Simulation summary

LDA on r2SCAN+rVV10 geometries run on La in place of Ba at the 180° domain wall on (100) in tetragonal BaTiO3, with a and b clamped to SrTiO3, charge +1, defect at (0, 0, 0) of the non-polar parent's cell, one defect per 65 Å² of wall (remark: not checked against measurements; the defect partly reverses its neighbours; uncorrected for its images' field, which can attract the wall) finished: binding energy to the wall (positive if they attract) = 0.000 eV, size of its energy difference between the two domains = 0.000 eV
r2SCAN+rVV10 run on substitutional titanium at the Hf site in the 180° polarization domain wall lying on (100) in Pca2_1 HfO2, with the tetragonal pattern kept and the polar layers in register, charge 0, defect at (0, 0, 0) of the non-polar parent's cell, one defect per 51 Å² of wall (remark: not checked against measurements; the fixed cell favours places midway through a step) finished: binding energy to the wall (positive if they attract) = 0.123 eV
HSE06 on r2SCAN+rVV10 geometries run on wurtzite AlN with a nitrogen vacancy at a 180° domain wall on the (21-30) plane, an IDB* with a kink every 2½ cells, whose step moves those kinks, at +2% biaxial strain across the polar axis, charge +1, one defect per 82 Å² of wall (remark: not checked against measurements; uncorrected for its images' field, which can attract the wall) finished: binding energy to the wall (positive if they attract) = 0.178 eV, size of its energy difference between the two domains = 0.000 eV
HSE06 on r2SCAN+rVV10 geometries run on Hf on the Al site at the 180° domain boundary on the (10-10) plane in wurtzite AlN, the zigzag inversion boundary IDB*, at +2% biaxial strain across the polar axis, charge +1, one defect per 93 Å² of wall (remark: not checked against measurements; uncorrected for its images' field, which can attract the wall) finished: binding energy to the wall (positive if they attract) = 0.079 eV, size of its energy difference between the two domains = 0.000 eV
LDA on r2SCAN+rVV10 geometries run on tetragonal PbTiO3, 180° DW, (100) wall plane, V_O at the wall, with a and b clamped to SrTiO3, charge +2, defect at (0.5, 0, 0.5) of the non-polar parent's cell, one defect per 65 Å² of wall (remark: not checked against measurements; uncorrected for its images' field, which can attract the wall) finished: binding energy to the wall (positive if they attract) = 0.227 eV, size of its energy difference between the two domains = 0.003 eV
r2SCAN+rVV10 run on a vacancy of O at the 180° domain wall on (010) in polar orthorhombic (Pca21) Hf0.5Zr0.5O2, with the tetragonal pattern reversed and the polar layers in register, which is locally Pbca, cations ordered in planes that alternate along c, charge +2, defect at (0.25, 0.75, 0.25) of the non-polar parent's cell, 3-fold O site, one defect per 53 Å² of wall (remark: not checked against measurements; uncorrected for its images' field, which can attract the wall) finished: binding energy to the wall (positive if they attract) = -0.002 eV, size of its energy difference between the two domains = 0.001 eV
r2SCAN on r2SCAN+rVV10 geometries run on a vacancy of O at the 180° domain wall on (21-30) in wurtzite ZnO, an IDB* with a kink every 2½ cells, whose step moves those kinks, charge 0, one defect per 89 Å² of wall (remark: not checked against measurements) finished: binding energy to the wall (positive if they attract) = 0.104 eV, size of its energy difference between the two domains = 0.001 eV
LDA on r2SCAN+rVV10 geometries run on substitutional titanium at the Zr site in the 180° polarization domain wall lying on (010) in Pca2_1 ZrO2, with the tetragonal pattern kept and the polar layers in register, charge 0, defect at (0, 0, 0) of the non-polar parent's cell, one defect per 54 Å² of wall (remark: not checked against measurements) finished: binding energy to the wall (positive if they attract) = 0.092 eV, size of its energy difference between the two domains = 0.001 eV
LDA on r2SCAN+rVV10 geometries run on Sc in place of Al at the 180° domain wall on (21-30) in wurtzite AlN, an IDB* with a kink every 2½ cells, whose step moves those kinks, charge 0, one defect per 82 Å² of wall (remark: not checked against measurements) finished: binding energy to the wall (positive if they attract) = 0.090 eV, size of its energy difference between the two domains = 0.000 eV
r2SCAN+rVV10 run on substitutional lanthanum at the Hf site in the 180° polarization domain wall lying on (010) in Pca2_1 Hf0.5Zr0.5O2, with the tetragonal pattern reversed and the polar layers in register, which is locally Pbca, cations ordered in planes that alternate along c, charge -1, defect at (0, 0, 0) of the non-polar parent's cell, one defect per 53 Å² of wall (remark: not checked against measurements; uncorrected for its images' field, which can attract the wall) finished: binding energy to the wall (positive if they attract) = 0.078 eV, size of its energy difference between the two domains = 0.000 eV
HSE06 on r2SCAN+rVV10 geometries run on Y_Zr–V_O pair at the 180° domain wall lying in the (010) plane of the polar o-phase (Pca2₁) of ZrO2, with the tetragonal pattern reversed and the polar layers in register, which is locally Pbca, charge +1, defect at (0, 0, 0) and (-0.25, -0.25, -0.25) of the non-polar parent's cell, 3-fold O site, one defect per 54 Å² of wall (remark: not checked against measurements; uncorrected for its images' field, which can attract the wall) finished: binding energy to the wall (positive if they attract) = -0.011 eV, size of its energy difference between the two domains = 0.675 eV
LDA on r2SCAN+rVV10 geometries run on substitutional zirconium at the Hf site in the 180° polarization domain wall lying on (010) in Pca2_1 HfO2, with the tetragonal pattern kept and the polar layers in register, at -1% biaxial strain across the polar axis, charge 0, defect at (0, 0, 0) of the non-polar parent's cell, one defect per 53 Å² of wall (remark: not checked against measurements) finished: binding energy to the wall (positive if they attract) = 0.035 eV, size of its energy difference between the two domains = 0.000 eV